Relaxed structures from a DFT study of interstitial As in InAlP2 (P-4m2)

They can include metastable forms and reference structures, such as a clean host or a free molecule. Learned potentials proposed many of the starting structures, and made any amorphous part.

A periodic cell (Al12AsIn12P24, charge -3), relaxed in r2SCAN with forces of up to 0.22 eV/Å left:
49
Lattice="-4.0164 -8.0328 -5.6938 4.0164 -8.0328 5.6938 -8.0328 4.0164 5.6938" pbc="T T T"
Al -2.21 -10.167 -2.774
Al -5.999 -5.977 -2.836
P -1.986 -4.066 -1.679
P -5.965 -3.954 -1.658
P -2.036 -8.153 -1.55
P -6.043 -7.966 -1.492
P -2.162 -12.139 -1.438
In -3.883 -3.96 -0.098
In -0.098 -3.925 -0.065
In -4.004 -7.969 0.025
In -0.018 -8.005 -0.017
In -8.059 -7.957 0.065
As -9.296 -4.92 0.502
In -6.931 -3.9 0.754
P -0.018 -14.103 1.47
P -0.017 -10.035 1.494
P -0.023 -5.958 1.501
P -3.92 -5.945 1.533
P -4.059 -9.981 1.577
P -4.074 -2.003 1.581
P -0.188 -1.972 1.579
P -7.983 -1.712 1.711
P -8.125 -6.494 2.093
Al -9.924 -2.965 2.093
Al -6.006 -5.713 2.717
Al -2.003 -10.013 2.813
Al 1.941 -6.001 2.841
Al 1.959 -10.088 2.872
Al -6.091 -9.919 2.86
Al -1.974 -5.995 2.856
Al -2.113 -1.972 2.911
Al -6.016 -1.888 2.951
P -6.186 -11.896 4.057
P -2.034 -8.004 4.144
P 1.815 -8.029 4.068
P -6.026 -7.884 4.076
P -2.067 -3.997 4.199
P -5.99 -3.879 4.235
P -6.011 0.142 4.227
In -8.033 -8.041 5.626
In -4.092 -7.999 5.634
In 3.824 -8.048 5.569
In -0.077 -8.005 5.758
In -4.035 -3.989 5.819
In -0.101 -4.025 5.813
P -4.061 -6.031 7.253
P -0.056 -6.018 7.347
P -4.07 -1.947 7.258
Al -2.091 -5.902 8.609

A periodic cell (Al12AsIn12P24, charge -1), relaxed in r2SCAN with forces of up to 0.25 eV/Å left:
49
Lattice="-4.0164 -8.0328 -5.6938 4.0164 -8.0328 5.6938 -8.0328 4.0164 5.6938" pbc="T T T"
Al -2.007 -10.026 -2.8
Al -6.151 -5.924 -2.74
P -1.979 -7.993 -1.562
P -2.025 -12.047 -1.525
P -6.027 -7.973 -1.507
P -1.98 -4.005 -1.529
P -6.036 -3.913 -1.466
In 0.011 -8.026 0.024
In -3.972 -7.919 -0.014
In 0.008 -4.021 0.031
In -3.981 -3.938 0.002
In -4.027 -12.019 0.067
In -7.986 -7.999 0.087
In -7.978 -3.938 0.151
In -0.347 -0.007 0.269
P -0.018 -10.056 1.54
P -3.991 -9.918 1.494
P -8.034 -5.978 1.604
P -0.01 -6.021 1.588
P -4.01 -5.93 1.556
P -3.999 -1.962 1.593
P -0.125 -13.963 1.73
P -0.036 -2.059 1.654
P -7.946 -1.899 1.675
Al 1.985 -10.077 2.827
Al -5.989 -10.023 2.824
Al -2.029 -10 2.831
Al -10.038 -1.981 2.837
Al -2.025 -5.981 2.876
Al 2.005 -6.016 2.882
Al -6.003 -5.896 2.874
Al -2.034 -1.985 2.936
Al -5.97 -1.933 2.944
P -5.256 -12.273 3.346
P 1.974 -8.074 4.104
P -2.049 -8.007 4.126
P -6.034 -7.911 4.061
P -2.027 -3.997 4.206
P -5.998 -3.942 4.192
P -5.977 0.014 4.243
As -6.29 -11.03 5.069
In -4.08 -8.068 5.648
In -0.025 -8.073 5.628
In -8.007 -8.077 5.677
In -4.01 -4.013 5.774
P -4.085 -6.081 7.213
P 0.025 -6.103 7.159
P -4.02 -2 7.3
Al -2.05 -6.228 8.401

A periodic cell (Al12AsIn12P24, charge +1), relaxed in r2SCAN with forces of up to 0.17 eV/Å left:
49
Lattice="-4.0164 -8.0328 -5.6938 4.0164 -8.0328 5.6938 -8.0328 4.0164 5.6938" pbc="T T T"
P -4.031 -5.957 -3.831
Al -1.963 -10.082 -2.674
Al -6.131 -6.02 -2.72
Al -1.941 -5.941 -2.68
P -1.998 -12.156 -1.528
P -6.069 -8.018 -1.467
P -1.985 -8.005 -1.491
P -6.094 -3.994 -1.484
P -2.029 -3.903 -1.481
In -3.997 -7.973 0
In 0.004 -8.029 0.04
In -4.067 -4.012 0.037
In -0.011 -3.835 0.007
In -8.154 -4.007 0.08
As -11.219 -3.97 1.147
P -0.067 -10.144 1.454
P -3.952 -10.014 1.453
P -0.077 -5.923 1.464
P -8.08 -6.032 1.604
P -4.052 -6.015 1.584
P -8.063 -1.969 1.581
P -4.051 -2.008 1.596
P -0.022 -2 1.837
Al -5.96 -9.981 2.667
Al -2.016 -10.076 2.835
Al -2.029 -6.014 2.84
Al -6.06 -6.039 2.869
Al -6.067 -2.002 2.88
Al -2.119 -1.989 2.971
P -5.706 -12.082 3.705
P 1.737 -8.066 3.818
P -6.028 -8.094 4.115
P -1.976 -8.053 4.096
P -6.053 -4.023 4.148
P -6.046 0.037 4.146
P -2.017 -4.037 4.163
In -3.992 -8.079 5.625
In -8.027 -8.197 5.677
In 0.021 -8.109 5.684
In -4.038 -4.039 5.673
In 0.001 -4.039 5.687
In -4.066 0.025 5.73
P -4.027 -6.073 7.184
P 0.075 -6.098 7.155
P -4.045 -2.025 7.216
Al -6.097 -6.119 8.381
Al -1.947 -6.14 8.356
Al -6.116 -1.956 8.401
In -4 -4.033 10.175

A periodic cell (Al12AsIn12P24, charge +3), relaxed in r2SCAN:
49
Lattice="-4.0164 -8.0328 -5.6938 4.0164 -8.0328 5.6938 -8.0328 4.0164 5.6938" pbc="T T T"
As -4.024 -8.03 -2.856
Al -6.145 -5.909 -2.85
P -2.024 -12.09 -1.551
P -6.048 -8.029 -1.553
P -1.992 -8.028 -1.55
P -6.033 -3.985 -1.525
P -2.033 -3.973 -1.543
In -8.031 -4.003 0.015
In -4.03 -4.017 0.002
In -4.017 -8.026 0.215
P -7.979 -6.012 1.55
P -7.992 -1.994 1.534
P -4.045 -2.006 1.522
P -0.005 -14.027 1.555
P -4.01 -10.09 1.58
P -0.022 -10.069 1.562
P -4.009 -5.97 1.593
P -0.01 -5.996 1.56
P 0.005 -2.039 1.554
Al -6.02 -10.049 2.849
Al -9.933 -6.127 2.844
Al -2.121 -2.123 2.847
Al -6.014 -2.023 2.842
Al -9.932 -1.898 2.835
Al -2.018 -10.034 2.873
Al -6.008 -6.034 2.878
Al -2.007 -6.033 2.871
P -5.97 -12.065 4.113
P -5.985 -8.05 4.131
P -2.004 -8.033 4.13
P 1.946 -8.04 4.095
P -6.026 -4.018 4.138
P -5.986 0.002 4.105
P -2.019 -4.051 4.165
In -8.01 -7.916 5.582
In -8.017 -0.116 5.579
In -3.987 -8.018 5.691
In -0.02 -8.032 5.687
In -4.022 -4.038 5.702
In -0.013 -4.011 5.684
In -7.91 -4.017 5.789
In -4.129 -0.019 5.799
P -4.02 -6.032 7.244
P -0.033 -6.02 7.207
P -4.005 -2.039 7.255
Al -6.015 -6.025 8.511
Al -2.014 -6.022 8.509
Al -6.012 -2.017 8.523
In -4.023 -4.02 11.166

A periodic cell (Al12AsIn12P24, charge -2, atomic moments summing to 0.5 μB), relaxed in r2SCAN with forces of up to 0.23 eV/Å left:
49
Lattice="-4.0164 -8.0328 -5.6938 4.0164 -8.0328 5.6938 -8.0328 4.0164 5.6938" pbc="T T T"
Al -2.092 -10.071 -2.943
Al -6.048 -5.991 -2.819
P -1.96 -4.11 -1.725
P -2.102 -12.07 -1.583
P -2.043 -8.141 -1.583
P -5.967 -3.981 -1.593
P -6.047 -7.994 -1.516
In -0.058 -12.043 -0.068
In -3.854 -3.959 -0.114
In -0.081 -3.946 -0.076
In -4.048 -12.03 0.029
In -4.009 -7.99 0.001
In -7.99 -7.87 0.114
As -9.435 -4.635 0.301
In -7.031 -3.9 0.758
P -0.107 -14.083 1.462
P -0.064 -10.039 1.494
P -3.959 -5.969 1.539
P -0.039 -5.982 1.487
P -4.06 -10.002 1.567
P -4.066 -1.996 1.572
P -0.184 -1.998 1.558
P -7.964 -1.729 1.89
P -7.879 -6.22 1.981
Al -10.005 -2.846 2.113
Al 1.939 -10.101 2.834
Al -2.033 -10.028 2.84
Al 1.938 -6.014 2.807
Al -6.069 -9.939 2.874
Al -1.992 -6.003 2.85
Al -2.104 -1.998 2.898
Al -5.841 -5.972 3.005
Al -5.946 -1.913 3.028
P -6.429 -11.952 4.01
P 1.745 -8.044 4.037
P -2.07 -8.016 4.145
P -5.964 -8.026 4.245
P -2.051 -4.008 4.187
P -5.95 -3.951 4.257
P -5.949 0.123 4.262
In 3.649 -8.045 5.627
In -8.059 -4.002 5.649
In -4.006 -8.069 5.771
In -0.115 -7.994 5.757
In -3.984 -3.97 5.831
P -4.057 -6.02 7.26
P -0.059 -5.978 7.306
P -4.042 -1.919 7.272
Al -2.091 -5.966 8.589

A periodic cell (Al12AsIn12P24, atomic moments summing to 0.5 μB), relaxed in r2SCAN with forces of up to 0.17 eV/Å left:
49
Lattice="-4.0164 -8.0328 -5.6938 4.0164 -8.0328 5.6938 -8.0328 4.0164 5.6938" pbc="T T T"
Al -6.288 -6.012 -2.891
As -3.699 -5.783 -2.886
P -2.102 -12.006 -1.69
P -6.054 -8.021 -1.592
P -6.123 -3.995 -1.577
P -1.821 -8.107 -1.434
P -1.82 -3.972 -1.397
In -3.99 -7.987 -0.092
In -4.027 -4.033 -0.084
In -8.007 -8.038 0.005
In -8.069 -4.011 0.008
P -0.826 -14.081 0.904
P -4.047 -10.02 1.475
P -7.998 -6.018 1.539
P -4.008 -6.016 1.502
P -7.821 -1.994 1.509
P -3.952 -2.015 1.499
P -0.029 -10.177 1.576
P 0.015 -6.047 1.57
P 0.052 -1.894 1.589
Al -2.083 -10.05 2.812
Al 1.968 -10.143 2.837
Al -6.025 -10.046 2.803
Al -9.988 -5.961 2.821
Al -5.985 -6.022 2.823
Al -2.015 -6.022 2.814
Al -1.991 -1.988 2.818
Al -5.889 -2.009 2.86
Al -9.45 -2.032 3.131
P 1.909 -8.107 4.033
P -6.038 -12.044 4.114
P -6.006 -8.046 4.11
P -2.034 -8.035 4.086
P -5.983 -4.029 4.141
P -2.014 -4.007 4.087
P -6.005 -0.002 4.16
In -8.11 -7.943 5.486
In -4.005 -8.015 5.673
In -0.037 -8.031 5.667
In -3.98 -4.025 5.682
In -0.022 -4.019 5.657
In -7.896 -4.104 5.822
In -7.897 0.054 5.856
P -4.097 -6.033 7.23
P -0.235 -6.022 7.202
P -4.023 -2.022 7.236
Al -2.136 -6.042 8.545
Al -6.027 -2.033 8.528
In -4.09 -4.142 11.206

A periodic cell (Al12AsIn12P24, charge +2, atomic moments summing to 0.6 μB), relaxed in r2SCAN with forces of up to 0.11 eV/Å left:
49
Lattice="-4.0164 -8.0328 -5.6938 4.0164 -8.0328 5.6938 -8.0328 4.0164 5.6938" pbc="T T T"
P -4.044 -5.988 -3.93
Al -1.96 -10.099 -2.707
Al -6.124 -6.039 -2.741
Al -1.941 -5.932 -2.71
P -2.027 -12.145 -1.538
P -6.061 -8.023 -1.478
P -2.007 -8.008 -1.523
P -6.046 -4.005 -1.521
P -2.041 -3.913 -1.506
In -8.065 -8.024 0.042
In -4.008 -7.988 0.006
In 0.005 -8.033 0.01
In -4.05 -4.013 0.042
In -8.022 -4.017 0.09
As -11.083 -3.991 1.228
P -0.082 -10.129 1.451
P -3.975 -10.025 1.481
P -0.089 -5.943 1.46
P -8.059 -6.042 1.6
P -4.047 -6.017 1.574
P -8.048 -1.973 1.577
P -4.053 -2.01 1.588
P -0.039 -2.001 1.749
Al -5.976 -9.971 2.705
Al 1.905 -5.973 2.707
Al -2.025 -10.063 2.836
Al -2.037 -6.012 2.839
Al -6.042 -6.034 2.871
Al -6.054 -2.012 2.883
Al -2.119 -1.981 2.953
P -5.72 -12.071 3.822
P 1.697 -8.055 3.864
P -6.017 -8.073 4.123
P -1.998 -8.043 4.103
P -6.043 -4.025 4.147
P -2.019 -4.025 4.146
P -6.024 0.018 4.146
In -8.027 -8.146 5.634
In -3.997 -8.059 5.651
In -0.046 -8.085 5.725
In -4.03 -4.03 5.675
In -0.019 -4.021 5.684
In -8.034 0.117 5.655
P 0.043 -6.055 7.183
P -4.034 -6.049 7.214
P -4.047 -2.032 7.24
Al -6.117 -6.106 8.384
Al -1.969 -6.133 8.405
In -4.048 -4.058 10.19

A periodic cell (Al12AsIn12P24, charge +2, atomic moments summing to 0.5 μB), relaxed in r2SCAN with forces of up to 0.24 eV/Å left:
49
Lattice="-4.0164 -8.0328 -5.6938 4.0164 -8.0328 5.6938 -8.0328 4.0164 5.6938" pbc="T T T"
Al -5.879 -6.031 -2.793
P -1.96 -12.058 -1.604
P -5.972 -8.039 -1.565
P -1.99 -8.037 -1.585
P -6.028 -3.998 -1.586
P -1.995 -3.993 -1.61
In -4.02 -4.042 -0.084
In -7.936 -8.005 0.009
In -3.971 -8.033 -0.021
In -11.999 -3.991 0.02
In -7.984 -4.033 0.007
In -0.058 -4.002 -0.016
P 0.042 -14.031 1.519
P -4.018 -10.074 1.488
P 0.002 -10.053 1.507
P -7.995 -6.021 1.548
P -4.008 -6.004 1.501
P 0.04 -6.023 1.491
P -8.051 -2.014 1.533
P 0.041 -2.001 1.517
P -4.007 -1.942 1.56
P -5.147 0.014 1.979
Al -1.986 -6.014 2.746
Al -2.012 -10.081 2.751
Al -5.991 -10.008 2.822
Al -5.989 -6.064 2.833
Al -10.005 -6.022 2.823
Al -10.039 -2.021 2.833
Al -1.948 -1.985 2.828
Al -6.132 -2.205 2.87
P -2.023 -8.052 3.994
P 2.205 -8.033 3.979
P -2.036 -4.022 4.043
P -5.953 -8.04 4.13
P -5.932 -0.011 4.121
P -5.979 -11.963 4.174
P -6.01 -4.109 4.174
In 0.128 -8.087 5.249
In -0.016 -3.917 5.51
In -7.98 -8.027 5.64
In -3.913 -8.05 5.681
In -8.044 -4.036 5.674
In -3.979 -3.979 5.661
P -4.03 -6.011 7.166
As 0.072 -6.047 7.23
P -3.963 -1.99 7.203
Al -6.014 -6.041 8.437
Al -5.974 -1.969 8.447
Al -2.183 -5.843 8.588

A periodic cell (Al12AsIn12P24, atomic moments summing to 0.5 μB), relaxed in r2SCAN with forces of up to 0.25 eV/Å left:
49
Lattice="-4.0164 -8.0328 -5.6938 4.0164 -8.0328 5.6938 -8.0328 4.0164 5.6938" pbc="T T T"
Al -5.995 -6.02 -2.846
P -1.952 -11.902 -1.566
P -5.973 -8.028 -1.573
P -1.993 -4.161 -1.582
P -5.99 -4.016 -1.555
P -1.955 -8.031 -1.519
In -7.992 -7.995 -0.059
In -3.962 -12.077 -0.001
In -3.98 -8.045 0.004
In -8.004 -4.006 -0.033
In -3.976 -4.024 -0.003
In -11.918 -4.028 0.157
P 0.009 -10.059 1.508
P -7.987 -6.007 1.519
P -0.002 -5.968 1.478
P -7.999 -2.013 1.529
P 0.065 -14.026 1.614
P -3.988 -10.054 1.551
P -3.971 -6.038 1.555
P -4.028 -2.069 1.643
P 0.087 -2.043 1.645
Al -1.97 -10.065 2.833
Al -6.004 -10.028 2.83
Al -5.988 -6.024 2.821
Al -1.955 -6.022 2.843
Al -9.951 -5.947 2.869
Al -9.976 -2.085 2.858
Al -6.039 -2.029 2.886
Al -1.962 -2.016 2.865
P -1.944 -8.054 4.112
P -5.997 -8.03 4.111
P -6.012 -4.039 4.142
P -1.961 -4.032 4.146
P -6.024 0.011 4.138
P -6.048 -12.014 4.155
P 2.072 -9.176 4.643
As 1.952 -6.892 4.627
In -3.973 -8.059 5.636
In -7.993 -8.063 5.671
In -7.981 -4.01 5.709
In -3.991 -4.022 5.659
In -8.049 0.075 5.657
In -0.143 -8.051 5.888
P -3.974 -6.05 7.177
P -3.956 -1.979 7.163
P -0.042 -5.975 7.356
Al -5.996 -1.688 8.298
Al -5.995 -6.288 8.364
Al -2.05 -5.994 8.59

A periodic cell (Al12AsIn12P24, atomic moments summing to 0.5 μB), relaxed in r2SCAN with forces of up to 0.27 eV/Å left:
49
Lattice="-4.0164 -8.0328 -5.6938 4.0164 -8.0328 5.6938 -8.0328 4.0164 5.6938" pbc="T T T"
Al -2.009 -10.024 -2.796
Al -6.138 -5.958 -2.764
Al -2.024 -5.99 -2.821
P -1.98 -7.995 -1.559
P -2.018 -12.04 -1.52
P -6.039 -7.99 -1.524
P -1.998 -3.992 -1.522
P -6.054 -3.935 -1.51
In 0.006 -12.053 0.01
In -4.032 -12.022 0.044
In 0.007 -8.018 0.027
In -3.986 -7.922 -0.034
In -4.009 -3.959 0.003
In -0.009 -4.029 0.039
In -7.992 -8.016 0.074
In -7.913 -3.945 0.178
In -0.345 -0.018 0.307
P -3.986 -9.92 1.478
P -0.006 -10.034 1.562
P -8.039 -5.993 1.597
P -4.018 -5.95 1.552
P 0.002 -6.024 1.595
P -4.018 -1.973 1.574
P -0.115 -13.958 1.718
P -0.036 -2.071 1.66
P -7.989 -1.898 1.661
Al 2.004 -10.06 2.842
Al -2.029 -9.991 2.826
Al -5.953 -9.909 2.809
Al -2.022 -5.986 2.865
Al 2.021 -6.005 2.884
Al -6.008 -5.899 2.87
Al -5.985 -1.964 2.925
Al -2.049 -2 2.921
P -5.331 -12.253 3.384
P 2.007 -8.057 4.117
P -2.042 -8.006 4.122
P -6.037 -7.884 4.105
P -6.006 -3.953 4.194
P -2.032 -4.005 4.192
P -5.997 -0.027 4.244
As -6.274 -11.042 5.046
In -0.012 -8.078 5.619
In -4.053 -8.033 5.658
In -4.006 -4.003 5.76
P -4.053 -6.055 7.232
P 0.018 -6.103 7.154
P -3.994 -1.996 7.304
Al -2.022 -6.286 8.412

A periodic cell (Al12AsIn12P24, charge -1), relaxed in r2SCAN with forces of up to 0.23 eV/Å left:
49
Lattice="-4.0164 -8.0328 -5.6938 4.0164 -8.0328 5.6938 -8.0328 4.0164 5.6938" pbc="T T T"
Al -2.059 -10.062 -2.897
Al -2.044 -6.055 -2.862
Al -5.991 -6.057 -2.836
P -2.069 -12.091 -1.648
P -2.043 -8.068 -1.582
P -6.019 -8.043 -1.57
P -2.031 -4.024 -1.589
P -6.009 -4.129 -1.528
In -4.015 -8.095 0.004
In -0.043 -8.074 -0.008
In -8.053 -4.08 -0.042
In -3.993 -4.042 -0.002
P -4.125 -10.191 1.407
P 0.003 -10.215 1.373
P -0.028 -5.978 1.441
P -0.004 -14.084 1.506
P -8.077 -6.082 1.514
P -4.053 -6.074 1.526
P -8.073 -2.088 1.538
P -4.052 -2.021 1.517
P -0.024 -1.985 1.473
Al -2.107 -10.433 2.595
Al -6.068 -10.144 2.741
Al -6.06 -6.077 2.799
Al -2.04 -6.033 2.791
Al -6.051 -2.059 2.815
Al -2.02 -1.939 2.783
Al 1.86 -10.012 2.867
As -1.236 -8.396 3.231
P -6.043 -8.139 4.018
P -2.066 -3.937 3.982
P -6.017 -12.098 4.087
P -6.07 -4.077 4.094
P -6.02 -0.026 4.057
P 1.966 -8.001 4.153
P -2.236 -7.057 4.924
In -8.057 -8.159 5.524
In -0.104 -4.149 5.545
In -4.021 -4.115 5.609
In -4.032 -0.054 5.642
In -8.012 0.03 5.613
In -4.271 -8.057 5.816
In 0.001 -8.005 5.766
P -4.066 -2.08 7.163
P -4.154 -5.994 7.337
P 0.054 -5.986 7.296
Al -6.078 -2.037 8.448
Al -2.032 -6.058 8.463
In -4.006 -4.01 11.303

A periodic cell (Al12AsIn12P24, charge -1), relaxed in r2SCAN with forces of up to 0.22 eV/Å left:
49
Lattice="-4.0164 -8.0328 -5.6938 4.0164 -8.0328 5.6938 -8.0328 4.0164 5.6938" pbc="T T T"
Al -6.297 -6.033 -2.692
P -2.055 -11.987 -1.659
P -6.025 -8.045 -1.456
P -6.074 -4.004 -1.468
P -1.946 -8.046 -1.443
P -1.96 -3.967 -1.439
In -3.952 -12.098 0.039
In -8.137 -3.952 0.048
In -4.017 -3.995 0.03
In 0.057 -8.066 0.086
In -8.037 -8.013 0.077
In -3.99 -8.025 0.06
In 0.032 -3.97 0.11
P -1.157 -14.057 1.059
P -4.03 -10.064 1.564
P -0.066 -10.116 1.562
P -8.023 -5.973 1.571
P -3.974 -5.993 1.566
P -0.006 -6.025 1.585
P -7.796 -1.993 1.637
P -3.911 -1.994 1.587
P 0.021 -1.92 1.587
Al -6.05 -10.059 2.84
Al 1.932 -10.117 2.809
Al -5.984 -5.979 2.812
Al -10.029 -5.944 2.835
Al -2.047 -10.068 2.876
Al -1.997 -6.034 2.898
Al 1.992 -6.034 2.861
Al -5.859 -1.994 2.919
Al -1.951 -1.994 2.903
Al -9.699 -1.984 3.107
P 1.931 -8.108 4.027
P -6.014 -7.989 4.023
P -6.063 -12.105 4.071
P -2.026 -8.058 4.164
P -5.989 -4.019 4.178
P -1.975 -4.018 4.178
P -6.022 0.005 4.214
In 3.928 -8.084 5.605
In -8.063 -7.963 5.574
In -4.084 -8.094 5.696
In 0.023 -8.03 5.701
In -3.987 -4.048 5.723
As -6.8 -10.002 6.776
P -4.119 -6.079 7.227
P -0.203 -6.064 7.27
P -4.042 -2.027 7.257
Al -2.148 -6.079 8.528

A periodic cell (Al12AsIn12P24, atomic moments summing to 0.5 μB), relaxed in r2SCAN with forces of up to 0.13 eV/Å left:
49
Lattice="-4.0164 -8.0328 -5.6938 4.0164 -8.0328 5.6938 -8.0328 4.0164 5.6938" pbc="T T T"
Al -6.29 -6.03 -2.699
P -2.119 -11.988 -1.671
P -6.026 -8.039 -1.474
P -6.052 -4.008 -1.488
P -1.957 -8.058 -1.443
P -1.966 -3.975 -1.447
In -4.018 -12.067 0.033
In -4.013 -4.01 0.036
In 0.051 -8.062 0.087
In -8.029 -8.021 0.079
In -4.002 -8.018 0.056
In -8.071 -3.975 0.06
In 0.034 -3.978 0.099
P -1.038 -14.051 1.063
P -4.036 -10.052 1.571
P -0.061 -10.126 1.551
P -8.018 -5.99 1.587
P -3.993 -6.003 1.576
P -0.023 -6.024 1.58
P -7.791 -1.997 1.641
P -3.92 -2 1.581
P 0.01 -1.915 1.568
Al 1.936 -10.124 2.806
Al -5.99 -5.979 2.845
Al 1.978 -6.03 2.843
Al -10.041 -5.94 2.821
Al -6.043 -10.053 2.863
Al -2.047 -10.065 2.869
Al -2.01 -6.027 2.893
Al -5.854 -2 2.931
Al -1.961 -1.99 2.893
Al -9.661 -1.999 3.138
P 1.889 -8.101 4.022
P -6.026 -12.096 4.107
P -6.007 -7.995 4.082
P -2.032 -8.054 4.154
P -5.992 -4.017 4.195
P -2.006 -4.011 4.167
P -6.011 0.003 4.215
In -8.119 -7.904 5.485
In -4.042 -8.074 5.72
In -0.014 -8.043 5.707
In -3.995 -4.035 5.74
As -6.801 -10.022 6.786
P -4.096 -6.062 7.254
P -0.176 -6.051 7.263
P -4.034 -2.02 7.283
Al -2.117 -6.076 8.547
In -4.124 -4.133 11.203

A periodic cell (Al12AsIn12P24, atomic moments summing to 0.5 μB), relaxed in r2SCAN with forces of up to 0.21 eV/Å left:
49
Lattice="-4.0164 -8.0328 -5.6938 4.0164 -8.0328 5.6938 -8.0328 4.0164 5.6938" pbc="T T T"
Al -5.934 -5.994 -2.841
P -1.964 -8.062 -1.599
P -5.979 -7.942 -1.588
P -1.976 -4.055 -1.57
P -2.019 -12.036 -1.544
P -5.957 -4.065 -1.528
In -3.982 -8.107 -0.065
In -7.972 -8.049 -0.015
In -7.983 -4.029 -0.006
In -3.947 -4.044 -0.001
In -3.869 -11.997 0.157
P 0.083 -6.103 1.444
P 0.057 -14.074 1.516
P 0.052 -10.08 1.512
P -3.997 -6.097 1.461
P -7.985 -6.039 1.542
P -7.977 -2.018 1.539
P -3.987 -2.008 1.496
P 0.055 -2.026 1.482
P -3.928 -9.991 1.642
Al -1.957 -6.417 2.564
Al -1.971 -1.81 2.688
Al -5.957 -6.07 2.811
Al -10.007 -6.043 2.812
Al -9.991 -2.031 2.812
Al -5.965 -2.025 2.825
Al -1.913 -10.17 2.851
Al 2.016 -10.076 2.866
Al -5.981 -10.049 2.856
Al 1.98 -6.02 2.893
P -5.965 -12.062 4.122
P -1.951 -8.244 4.113
P -5.97 -8.042 4.133
P 2.026 -8.048 4.135
P -5.924 -4.056 4.086
P -5.966 -0.028 4.122
As -1.962 -5.293 4.616
P -2.003 -3.006 4.631
In -7.985 -12.054 5.646
In -7.954 -4.094 5.598
In -7.99 -0.035 5.645
In -7.986 -8.06 5.652
In -3.954 -8.03 5.677
In 0.024 -8.002 5.68
In -4.127 -3.961 5.863
P -4.012 -6.057 7.304
P 0.089 -6.045 7.301
P -4.042 -1.932 7.356
Al -1.957 -6.039 8.537

A periodic cell (Al12AsIn12P24, charge -1), relaxed in r2SCAN with forces of up to 0.28 eV/Å left:
49
Lattice="-4.0164 -8.0328 -5.6938 4.0164 -8.0328 5.6938 -8.0328 4.0164 5.6938" pbc="T T T"
Al -6.015 -6.148 -2.897
Al -2.08 -6.092 -2.801
P -6.011 -4.167 -1.675
P -2.017 -12.071 -1.589
P -2.021 -4.019 -1.604
P -6.005 -8.068 -1.546
P -2.05 -8.087 -1.521
In -7.97 -3.955 -0.065
In -4.061 -3.944 -0.089
In -3.985 -12.046 -0.012
In -4.017 -8.019 0.049
In -0.03 -8.038 0.016
P 0.026 -5.899 1.404
P -0.002 -14.122 1.5
P 0.008 -10.126 1.48
P -4.02 -10.041 1.546
P -8.065 -5.991 1.499
P -4.115 -5.93 1.477
P 0.014 -2.014 1.514
P -8.145 -2.057 1.635
P -3.941 -2.047 1.596
Al -2.081 -5.683 2.636
Al -2.014 -10.109 2.829
Al -6.03 -10.045 2.798
Al -10.051 -6.04 2.822
Al -6.081 -5.98 2.807
Al 1.953 -6.04 2.812
Al -6.035 -1.993 2.773
Al -1.962 -2.008 2.864
As -1.204 -7.725 3.272
P -5.98 0.033 4.039
P -5.974 -12.042 4.083
P 2.063 -8.059 4.123
P -6.061 -8.019 4.054
P -6.067 -3.991 4.111
P -1.999 -3.932 4.179
P -2.226 -9.075 4.945
In -8.027 -8.096 5.644
In -4.058 -3.972 5.65
In -7.989 0.074 5.554
In 0.058 -8.065 5.709
In -4.021 0.015 5.665
In -4.249 -8.03 5.8
P -4.025 -5.973 7.215
P 0.013 -6.04 7.19
P -4.047 -1.989 7.227
Al -6.041 -6.031 8.492
Al -1.982 -6.002 8.465
In -3.945 -4.053 11.321

A periodic cell (Al12AsIn12P24, charge -1), relaxed in r2SCAN with forces of up to 0.28 eV/Å left:
49
Lattice="-4.0164 -8.0328 -5.6938 4.0164 -8.0328 5.6938 -8.0328 4.0164 5.6938" pbc="T T T"
Al -6.011 -6.003 -2.879
Al -2.019 -10.041 -2.805
P -1.93 -7.912 -1.702
P -1.974 -12.136 -1.622
P -6.087 -8.009 -1.608
P -5.947 -4.051 -1.524
P -1.933 -4.012 -1.544
In -4.035 -7.672 -0.246
In -0.037 -12.009 0.029
In -0.046 -8.084 0.027
In -8.047 -7.995 0.01
In -8.024 -3.985 -0.048
In -3.953 -4.017 -0.002
In -0.04 -0.029 0.098
As -2.992 -9.755 0.619
P -8.056 -5.987 1.543
P -0.01 -6.049 1.546
P -4 -2.024 1.543
P -7.962 -1.949 1.466
P 0.032 -14.035 1.563
P 0.145 -10.056 1.633
P -4.034 -5.968 1.584
P -0.012 -2.046 1.61
P -4.284 -10.827 2.281
Al -1.985 -10.083 2.841
Al -6.066 -5.966 2.842
Al -2.006 -6.048 2.826
Al -6.006 -1.986 2.832
Al -9.944 -1.924 2.753
Al -2.017 -2.026 2.858
Al -6.253 -10 2.987
P -2.001 -8.053 4.092
P 2.04 -8.06 4.15
P -6.051 -3.98 4.149
P -2.027 -4.035 4.122
P -6.006 0.03 4.117
P -6.12 -12.075 4.237
P -6.075 -7.945 4.157
In -3.999 -7.992 5.619
In -0.014 -4.101 5.632
In -0.001 -8.091 5.663
In -4.017 -4.017 5.675
In -7.979 -0.015 5.711
P 0.038 -6.096 7.197
P -3.93 -6.012 7.215
P -4.072 -2.006 7.195
Al -5.887 -6.035 8.547
Al -1.95 -5.972 8.524
Al -6.024 -2.069 8.505
